{"compound": "Na3BO3", "space_group": "P21/c", "system": "gap: HSE06", "method": "the Bethe-Salpeter equation (on r2SCAN's bands, from HSE06's gap)", "optical gap (first bright exciton, based on the HSE06 fundamental gap) [eV]": 5.02}
{"compound": "trigonal BaV2O6 (barium vanadium oxide)", "space_group": "P-31m", "system": "gap: HSE06", "method": "the Bethe-Salpeter equation (on r2SCAN's bands, from HSE06's gap)", "optical gap (first bright exciton, based on the HSE06 fundamental gap) [eV]": 2.58}
{"compound": "orthorhombic KLuSnO4 (potassium lutetium tin oxide)", "space_group": "Pnma", "system": "gap: HSE06", "method": "the Bethe-Salpeter equation (on r2SCAN's bands, from HSE06's gap)", "optical gap (first bright exciton, based on the HSE06 fundamental gap) [eV]": 3.47}
{"compound": "vacancy-ordered double perovskite Cs2TeCl6", "space_group": "Fm-3m", "system": "gap: HSE06", "method": "the Bethe-Salpeter equation (on r2SCAN's bands, from HSE06's gap)", "optical gap (first bright exciton, based on the HSE06 fundamental gap) [eV]": 2.68}
{"compound": "beta-ZrNI", "system": "gap: HSE06", "method": "the Bethe-Salpeter equation (on r2SCAN's bands, from HSE06's gap)", "optical gap (first bright exciton, based on the HSE06 fundamental gap) [eV]": 2.67}
{"compound": "rhombohedral Na3AuS2 (sodium gold sulfide)", "space_group": "R-3c", "system": "gap: HSE06", "method": "the Bethe-Salpeter equation (on r2SCAN's bands, from HSE06's gap)", "optical gap (first bright exciton, based on the HSE06 fundamental gap) [eV]": 3.32}